Task: estimate the HSE06 on r2SCAN geometries result for an O atom (bonded to 4 In; 3.48 Å from the defect) (the lower in coupling of 2 such) at an O vacancy (charge +2; the missing O was bonded to 3 In; nearest metals In at 2.2 Å, In at 2.3 Å, In at 2.4 Å, In at 3.1 Å and In at 3.2 Å) in amorphous In$_{2}$O$_{3}$ (remark: such values missed their lab check; a learned potential made the glass).
Answer: C_Q(¹⁷O) -2.61 MHz

Task: estimate the rev-vdW-DF2 result for the reaction TiCl4* → TiCl3* + Cl* on Al-terminated γ-TiAl(110) precovered with 6.6 C2H5 per nm² (cell cross-section 1.37 nm^2) (remark: this method missed its lab check on clean surfaces' barriers; the saddle has no imaginary mode on a rigid slab; the surface itself rearranges; the layer rearranges into a higher form than its reference, and a lower one may exist; may include a further rebuilding of the surface).
Answer: apparent activation barrier, referenced to the gas-phase reactant 1.20 eV

Q: What does HISS give for Mn on C's site in C (space group Fd-3m) (net spin 2 μB at charge +1 and 1 μB at charge 0) (remark: such values missed their lab check)?
A: The emission FWHM at 0 K for electron capture in charge state +1 is 0.19 eV and the spectral width of the emission at T = 0 K (h⁺ capture, initial q = 0) is 0.19 eV.

Q: What does DFT (PBEsol) give for the band of the up-and-down vibration of H bonded to three Rh (one mode per cell) at the reacting site after the step H2O → OH* + H* (H2O dissociates at a bond to H) on pristine Rh(111) (supercell cross-section 1.0 nm²) (remark: such values missed their lab check in r2SCAN+rVV10; the product may have lower forms)?
A: The band position (harmonic approximation) is 1138 1/cm.

Task: estimate the r2SCAN meta-GGA result for Co replacing C (Co$_\text{C}$) in 3C-silicon carbide (space group F-43m, no. 216) (+2 charge state, spin 1/2, Co relaxed to an interstitial-like position next to its vacated site) (remark: rough, as a distortion around the defect is nearly unstable).
Answer: minimum principal value of the onsite force-constant tensor Φ$_{ii}$ of the cobalt atom 8.5 eV/Å², on-site force constant of Co along the intermediate principal axis 19.6 eV/Å² and largest eigenvalue of the on-site force-constant matrix of Co 22.7 eV/Å²

Q: What does DFT (PBEsol) give for the band of the Ga-O stretch of OH bonded to Ga (one mode per cell) at the reacting site after the step O-H* + Si(OEt)4 → O-Si(OEt)3* + EtOH on amorphous InGaZnO$_{4}$ with a surface OH density of 6.9 nm⁻² (supercell cross-section 1.2 nm²) (remark: such values missed their lab check in r2SCAN+rVV10; one small patch, and a learned potential made the glass; the product may have lower forms)?
A: The band position (harmonic approximation) is 678 1/cm.

Task: estimate the r2SCAN on r2SCAN+rVV10 geometries result for a Ti atom (in Cl3Ti; bonded to 3 Cl, and to Si of the surface) of the adsorbed product of the step Si-H* + TiCl4 → Si-TiCl3* + HCl on dimerized (100) surface of Si$_{0.5}$Ge$_{0.5}$ with (2×1) periodicity and one hydrogen atom adsorbed on each dimer atom (coverage 0.82 × 10¹⁴ cm⁻²) (remark: one random arrangement of the alloy; the product may have lower forms).
Answer: Bader atomic charge q(Ti) in the electronic ground state 1.75 e

Q: What does r2SCAN+rVV10 give for the reaction AlCl3(g) → AlCl2* + Cl* (dissociative adsorption; AlCl2 goes to the N atom and Cl to the Al atom) at two bonded surface atoms (bare Al and bare N) on clean (11-20)-oriented AlN surface (slab area 1.07 nm² per cell) (remark: not checked against measurements)?
A: The energy of adsorption of the unreacted species (exothermic taken as negative) is -3.87 eV and the reaction energy ΔE (separated reactants → product) is -2.57 eV.